{"compound": "V-W-Mn compound V4W3Mn", "space_group": "P4/mmm, No. 123", "system": "(110)-oriented surface, 10.6 Å thick", "method": "r2SCAN", "density of states N(E) averaged over approximately EF ± 0.2 eV [states/eV per atom]": 0.790}
{"compound": "Sc-Zr-Al compound Sc2ZrAl5", "space_group": "I4/mmm, No. 139", "system": "(100)-oriented surface, 10.2 Å thick", "method": "PBEsol", "density of states N(E) averaged over approximately EF ± 0.2 eV [states/eV per atom]": 0.589}